(V_S + 2F) defect near the interface of amorphous Al2O3 with a MoS2 monolayer, 1.5 Å from interface 1 in monolayer MoS2 | HISS (remark: one site in one model; includes a wider rearrangement of the stack; its depth differs with its charge; the same calculation in HSE06 missed its lab check) | defect level (0/-1) above the valence band edge of monolayer MoS2: 1.20 eV
hydroxylated β-Ga2O3(010), with 5.8 terminal OH and 5.8 bridging OH per nm², reaction O-H* + ZnEt2 → O-ZnEt* + C2H6 (first ligand exchange), A_cell = 1.37 nm² | RPBE//r²SCAN+rVV10 (remark: r2SCAN+rVV10 missed its lab check on barriers) | energy barrier relative to the adsorbed reactants: 0.39 eV | saddle-point energy relative to the reactant asymptote: 0.86 eV | backward activation energy from the adsorbed product complex: 1.95 eV | effective activation barrier E_eff (maximum height of any state above any preceding state, desorption included): 0.86 eV
amorphous In-Zn oxide (In:Zn = 1:5), Zn atom (bonded to 3 O; to 4 O without the defect; 2.11 Å from the defect) at an O vacancy (charge 0; the missing O was bonded to 1 In and 3 Zn; nearest metals Zn at 1.3 Å, Zn at 1.5 Å, Zn at 2.1 Å, In at 2.6 Å and In at 3.4 Å) | HSE06 on r²SCAN geometries (remark: such values missed their lab check; a learned potential made the glass; includes a lasting rearrangement of the glass) | ⁶⁷Zn quadrupolar coupling constant C_Q: 35.1 MHz
near-interfacial C DB (three back bonds to Si) with added H in a stack of Al2O3 on (0001)-face 4H-SiC, 1.0 Å into the 4H-SiC from its (000-1) carbon-face interface with Al2O3 (interface 2) | r²SCAN (remark: one site in one model; shallow levels aren't counted; a lower structure may be missing; a lower state of another sort isn't counted) | energetically favored charge state across the whole 4H-SiC bandgap: 0.00 e
a-In–Ga–Zn–O with cation ratio In:Ga:Zn = 5:1:6, O atom (bonded to 3 In and 1 Zn at 2.12 to 2.20 Å), quenched sample no. 6, free of defects | HSE06 on r²SCAN geometries (remark: such values missed their lab check; a learned potential made the glass) | ¹⁷O quadrupolar coupling constant C_Q: -2.66 MHz
gas-phase proton-transfer reaction SiCl4 + (CH3)2NNH2 → SiCl3NHN(CH3)2 + HCl | transition-state theory with Eckart tunneling on CCSD(T)//ωB97X-D3(BJ) (remark: the same calculation in ωB97M-V missed its lab check on rates) | common logarithm of the high-pressure limiting rate coefficient in cm³ molecule⁻¹ s⁻¹ at 100 °C: -25.3 | common logarithm of the high-pressure limiting rate coefficient in cm³ molecule⁻¹ s⁻¹ at 200 °C: -23.1 | common logarithm of the high-pressure limiting rate coefficient in cm³ molecule⁻¹ s⁻¹ at 300 °C: -21.7 | common logarithm of the high-pressure limiting rate coefficient in cm³ molecule⁻¹ s⁻¹ at 400 °C: -20.7
reaction Ni(Cp)* + H* → Ni* + CpH* on Ni/Si-terminated NiSi(010) (axes b < a < c) | harmonic transition-state theory on RPBE//rev-vdW-DF2 (remark: the surface itself rearranges; the saddle is only one stage's, and another may be higher; DFT didn't follow the whole path) | 200 °C forward rate constant per site at unit coverages, log10(k/s⁻¹): 3.8 | 300 °C forward rate constant per site at unit coverages, log10(k/s⁻¹): 5.4 | 400 °C forward rate constant per site at unit coverages, log10(k/s⁻¹): 6.5 | log10 of the site-normalized backward rate constant in s⁻¹ at unit coverages, 300 °C: 4.8
amorphous oxide of Ga and Zn in the atomic ratio 1:5, O atom (bonded to 4 Zn; 2.97 Å from the defect) at an O vacancy holding one H (charge +1; as H on metal; the missing O was bonded to 1 Ga and 3 Zn; nearest metals Zn at 1.9 Å, Ga at 2.0 Å, Zn at 2.0 Å, Zn at 2.4 Å and Zn at 3.1 Å) | HSE06 on r²SCAN geometries (remark: such values missed their lab check; a learned potential made the glass; the sign means little, as η is near 1) | ¹⁷O quadrupolar coupling constant C_Q: 1.46 MHz
the gas-phase dissociative electron attachment e⁻ + TeH(NiPr2) → TeH + NiPr2⁻ | B2GP-PLYP-D3(BJ)//ωB97X-D3(BJ) (remark: not checked against measurements) | 0 K thermochemical threshold energy: 0.90 eV
AlN(10-10), with one NH2 on each top Al and one H on each top N, band of the symmetric N-H stretch of NH2 bonded to Hf (2 modes per cell) at the reacting site before the step N-H* + N-Hf(NH2)3* → (N)2Hf(NH2)2* + NH3 (earlier: HfCl4 binds at N-H and loses Cl as HCl, then NH3 replaces the grafted group's Cl with NH2, releasing HCl (three times)), 0.9 nm² cell | GGA-PBEsol (remark: another conformer than in r2SCAN+rVV10) | mean harmonic wavenumber weighted by IR intensity: 3417 cm⁻¹
OH-covered monoclinic HfO2(-111) (2.3 terminal OH nm⁻², 2.3 bridging OH nm⁻²), band of the C-H stretch of CH bonded to two C and Hf (10 modes per cell) at the reacting site after the step O-H* + HfCp2Cl2 → O-Hf(C5H5)2Cl* + HCl, 1.3 nm² per periodic cell | GGA-PBEsol (remark: not checked against measurements; the product may have lower forms) | IIR per cell (E ⊥ surface): 21 km/mol
fluorine transfer from adsorbed SiCl2F to the Si-terminated HfSi(210) surface (b < c < a setting) to form adsorbed SiCl2 | harmonic transition-state theory on r²SCAN+rVV10//rev-vdW-DF2 (remark: the same calculation in rev-vdW-DF2 missed its lab check on barriers) | log10 kf(200 °C) in s⁻¹: 6.1 | log10 kf(300 °C) in s⁻¹: 7.3 | log10 kf(400 °C) in s⁻¹: 8.1 | log10 of the site-normalized backward rate constant in s⁻¹ at unit coverages, 300 °C: 7.5
bare (100)-oriented copper surface, surface Cu atom (bonded to 8 Cu, and to N of the adsorbate; 0.2 Å above the adsorbate-free surface's top heavy atom; one of 2 alike) beside intact adsorbed SiMe2(NMe2)2, coverage = 0.99/nm2 | r²SCAN on r²SCAN+rVV10 geometries | net Bader charge of the copper atom in the ground state: 0.14 e | Bader charge of Cu with the core hole (hole charge included): 0.62 e
elementary step Mo(PF3)6* → Mo(PF3)5* + PF3* on Mo(110) at an I precoverage of 3.4 nm⁻², slab cell with a surface area of 1.75 nm² | optB88-vdW//rev-vdW-DF2 (remark: this method puts whole depositions too far uphill; a ligand is bound by another atom than usual; an adsorbed state may be short-lived) | energy change of the surface reaction, each species adsorbed on its own: -1.68 eV
the aqueous cleavage of the In-O bond of InCl2(H2O)-OIn(OH)2(H2O) (a cluster model of In2O3) by HCl, 3 further explicit waters, etchant at 1 mol/L, its parts already together, a path on which the metal first binds the new group | PBE0-D3(BJ)/SMD//B3LYP-D4 (remark: this method missed its lab check; includes the metal's uptake of water; the metal may hold too few waters; forms with a further bridge, which can be much lower, were left out) | Gibbs free energy of the reactant complex relative to the separated reactants at 25 °C: -59.3 kJ/mol | Gibbs free energy of the first transition state (In-Cl bond formation) relative to the separated reactants at 25 °C: -47.3 kJ/mol | Gibbs free energy of the intermediate (bond intact, new non-water ligand on the metal) relative to the separated reactants at 25 °C: -78.0 kJ/mol | G(TS2) − G(separated reactants) for the In–O bond-breaking step at 25 °C: -44.9 kJ/mol | Gibbs free energy change from the separated reactants to the product complex at 25 °C: -53.1 kJ/mol
Pt adsorbed on free-standing monolayer 1T-ZrS2 | HSE (remark: a hybrid suits the metal reservoir poorly; not checked against measurements) | neutral defect formation energy referenced to fcc Pt: 0.67 eV